{"formula": "diffusion of the interstitial C along the Σ5 (210)[001] symmetric tilt grain boundary in L12 Al3Sc", "xc": "DFT (PBEsol)", "remark": "not checked against measurements", "energy change on moving the defect from bulk Al3Sc to the boundary (negative if energetically favourable) [eV]": -0.34}
{"formula": "diffusion of the Sc self-interstitial along the coincidence interface of Al3Sc(111) with Si-terminated 3C-SiC(111)", "case": "4:13 surface unit cells, twist angle 13.9°, in-plane strain in SiC of 4.1% and 4.1%", "xc": "DFT (PBEsol)", "remark": "the same calculation in r2SCAN missed its lab check; an idealized interface; the defect's lowest form includes an antisite, and might come apart", "energy change on moving the defect from bulk Al3Sc to the boundary (negative if energetically favourable) [eV]": -2.36}
{"formula": "diffusion of the interstitial O along the coincidence interface of Al3Sc(111) with Ti-terminated TiN(111)", "case": "1:4 surface unit cells, twist angle 0°, in-plane strain in TiN of -3.4% and -3.4%", "xc": "DFT (PBEsol)", "remark": "the same calculation in r2SCAN missed its lab check; an idealized interface", "energy change on moving the defect from bulk Al3Sc to the boundary (negative if energetically favourable) [eV]": -0.60}
{"formula": "diffusion of the interstitial O along the coincidence interface of Al3Sc(111) with Ta-terminated WC-type TaN(0001)", "case": "1:4 surface unit cells, twist angle 0°, in-plane strain in TaN of -1.6% and -1.6%", "xc": "DFT (PBEsol)", "remark": "the same calculation in r2SCAN missed its lab check; an idealized interface", "energy change on moving the defect from bulk Al3Sc to the boundary (negative if energetically favourable) [eV]": -0.18}
{"formula": "diffusion of the Sc vacancy along the coincidence interface of Al3Sc(111) with O-terminated α-quartz SiO2(0001)", "case": "3:4 surface unit cells, twist angle 30°, in-plane strain in SiO2 of 1.7% and 1.7%", "xc": "r2SCAN meta-GGA", "remark": "this method missed its lab check; an idealized interface; a lower structure may exist", "energy change on moving the defect from bulk Al3Sc to the boundary (negative if energetically favourable) [eV]": -1.27}
{"formula": "diffusion of the Sc vacancy along the metastable form of the coincidence interface of Al3Sc(111) with N-terminated wurtzite AlN(000-1)", "case": "4:13 surface unit cells, twist angle 13.9°, in-plane strain in AlN of 3.2% and 3.2%", "xc": "RPBE", "remark": "the same calculation in r2SCAN missed its lab check; an idealized interface; the clean interface may be only metastable", "energy change on moving the defect from bulk Al3Sc to the boundary (negative if energetically favourable) [eV]": -1.06}
{"formula": "diffusion of the Sc vacancy along the coincidence interface of Al3Sc(111) with Ru(0001)", "case": "3:13 interface supercell, azimuthal rotation 16.1°, misfit strain of 2.7% and 2.7% taken up by Ru", "xc": "DFT (PBEsol)", "remark": "the same calculation in r2SCAN missed its lab check; an idealized interface", "energy change on moving the defect from bulk Al3Sc to the boundary (negative if energetically favourable) [eV]": -0.67}